[PBEsol] trigonal As2Ge2Te5 (P-3m1, No. 164), P-3m1 order with 0% unlike pairs (remark: doubtful: it includes the strain energy of another functional's geometry): formation energy = 0.0 eV/atom
[r²SCAN] rhombohedral Ba3O8W2 (R-3m, No. 166) (remark: doubtful: it includes the strain energy of another functional's geometry): formation energy = -2.6 eV/atom
[PBEsol] cubic Cu2NbNi (F-43m, No. 216): formation energy = 0.0 eV/atom
[RPBE] orthorhombic AlFePtRh (Pmmm, No. 47) (remark: doubtful: it includes the strain energy of another functional's geometry): formation energy = -0.5 eV/atom
[SevenNet-0 (machine-learned potential)] tetragonal Al6CoCu2Mn3 (P4/mmm, No. 123): formation energy = -0.3 eV/atom
[PBE] monoclinic P4ReW (Cm, No. 8): formation energy = -0.3 eV/atom
[PET-OMat-S (machine-learned potential)] hexagonal AlSc3 (P6_3/mmc, No. 194): formation energy = -0.3 eV/atom
[PBE+D3] rhombohedral Ca4CdHgLi2 (R-3m, No. 166): formation energy = -0.3 eV/atom